DFT (LDA) predicts that VMoSi₂Ge₂ (space group #8) (remark: doubtful: it includes the strain energy of another functional's geometry) has an enthalpy of mixing ΔH_mix from the C2/m end members VMoSi₄ and VMoGe₄ of 25.14 meV/atom.